Simulation summary

MgZn2P2 [P-3m1]
functional: r2SCAN
net magnetic moment: 0.00 μB/atom

CuMg4La [P-62m]
functional: r2SCAN
net magnetic moment: 0.00 μB/atom

CaBeSiO4 [I-4]
functional: r2SCAN+rVV10
net magnetic moment: 0.00 μB/atom

TiAu2BaS4 [I222]
functional: r2SCAN
net magnetic moment: 0.00 μB/atom

PdLaP [P6_3/mmc]
functional: r2SCAN
net magnetic moment: 0.00 μB/atom

ZrAl3ZnN5 [R3m]
functional: r2SCAN+rVV10
net magnetic moment: 0.00 μB/atom

PbP2N4 [Cm]
functional: r2SCAN+rVV10
net magnetic moment: 0.00 μB/atom

Rb2TeBr4 [P4/mmm]
functional: r2SCAN+rVV10
net magnetic moment: 0.00 μB/atom

Nd5Sb3 [P63/mcm]
functional: r2SCAN+rVV10
remark: 4f moments left out
net magnetic moment: 0.00 μB/atom

CsHgI3 [Pmm2]
functional: r2SCAN+rVV10
net magnetic moment: 0.00 μB/atom

Nb2CCl2 MXene [P-3m1]
functional: r2SCAN+rVV10
net magnetic moment: 0.00 μB/atom

mercury(II) bromide iodide [Cc]
functional: r2SCAN+rVV10
net magnetic moment: 0.00 μB/atom